According to r2SCAN, LiHgAl3Si3O12 (space group P-1, triclinic) has a density of 3.61 g/cm³ and a cohesive energy of 5.84 eV/atom.

According to r2SCAN, B4AsP3 (space group I-42m, tetragonal) has a density of 3.61 g/cm³, an energy above competing phases of 14 meV/atom and a cohesive energy of 5.09 eV/atom.

According to r2SCAN+rVV10, CoGaAl2 (space group P42/mnm, tetragonal) has a density of 5.07 g/cm³, an energy above competing phases of 26 meV/atom, a cohesive energy of 4.17 eV/atom and a states at Fermi level of 0.21 per eV per atom.

At the r2SCAN level, WMoB4 (space group P-6m2, hexagonal) (nonmagnetic calculation) shows a density of 9.38 g/cm³, a cohesive energy of 6.75 eV/atom and a states at Fermi level of 0.119 per eV per atom.